Calculations on neutral Pt on the Ti site (site 1 of 4) in rhombohedral Ti4Pt4GeSi3 (space group R3m) (36-atom cell, from the pure elements) with GGA-PBEsol yield a formation energy E_f of 4.01 eV.

Calculations on an In substitutional on Al (10-fold site) in triclinic Pd7Al3 (space group P-1) (1 in 9) with BEEF-vdW yield an average DOS within approximately ±0.4 eV of the Fermi level of 0.311 states/eV per atom.

With BLYP, we obtain for a Lu substitutional on Ag in alpha′-Ag3In (1 in 24) (remark: doubtful: it includes the strain energy of another functional's geometry) a substitution energy of -1.11 eV.

With PET-OMat-S (machine-learned potential), we obtain for monoclinic V2OF4 (space group C2/c) a bulk elastic modulus of 64 GPa.